Simulation summary

Compound  Symmetry  Functional  Remark  Mixing enthalpy with respect to I-4 MgAg2GeSe4 and I-4 MgAg2SnSe4 [meV per atom]
SnAg4Mg2GeSe8  #5  HSE06  doubtful: it includes the strain energy of another functional's geometry  2.515